Simulation summary

We ran G0W0 with the Bethe-Salpeter equation (from r2SCAN) on BeNNa in Pnma (remark: estimated for the indirect exciton, with the direct one at 3.38 eV) and found that its theoretical optical gap by G0W0 and the Bethe-Salpeter equation is 3.23 eV.
When KPSn in R3m is calculated with HSE06, the theoretical least direct gap is 1.57 eV.
We ran r2SCAN on AlF₆KRb₂ in Fm3̄m and found that its theoretical band gap is 7.6 eV.
When GeLiRu in Pnma is calculated with r2SCAN, the net moment is 0.0 μB per atom.
When N₂SrTi in P4/nmm is calculated with PBE, the volume is 15 Å³ per atom.
We ran r2SCAN+U on FeO₂Pb in Imma and found that its density is 7.95 g/cm³ and its energy above competing phases is 64 meV/atom.
We ran HSE06 on TlLu2CuS4 in P2/m and found that its theoretical band gap is 1.9 eV.
When CLi₃N₅ in P3m1 is calculated with the learned potential PET-MAD, at its own relaxed structure and not DFT's, the volume in a learned potential, at its own relaxed structure is 11.36 Å³ per atom, the formation energy in a learned potential, at its own relaxed structures is -0.432 eV per atom and the energy above rivals in a learned potential, at its own relaxed structures is 103 meV per atom.
We ran r2SCAN on potassium hexafluoroantimonate(V) in R3̄ and found that its density is 3.83 g/cm³, its energy above competing phases is -246 meV/atom and its cohesive energy is 3.86 eV/atom. Experimentally, KSbF6 (cubic, Ia-3) has a density of 3.457 g/cm³.
When indium oxybromide in Pmmn is calculated with optB86b-vdW, the density is 5.39 g/cm³ and the energy above competing phases is 0 meV/atom.
We ran r2SCAN+rVV10 on Mg₄P₂Te in R3̄m and found that its density is 2.67 g/cm³ and its cohesive energy is 3.11 eV/atom.
When SrMgRhH6 in F-43m is calculated with r2SCAN, the volume is 10 Å³ per atom.
When thulium bromide in R3̄ is calculated with PBE, the density is 4.22 g/cm³ and the energy above competing phases is -385 meV/atom. In the lab, TmBr3 (R-3) shows a density of 5.02 g/cm³ (FeCl3 type).
When vacancy-ordered double perovskite K2PdCl6 in Fm-3m is calculated with r2SCAN, the net moment is 0.0 μB per atom.
When CCr₃Sn in Pm3̄m is calculated with r2SCAN, the density is 7.01 g/cm³, the cohesive energy is 4.21 eV/atom and the states at Fermi level is 0.56 per eV per atom.
When BiO₆ScSr₂ in Fm3̄m is calculated with r2SCANh, the volume is 14 Å³ per atom.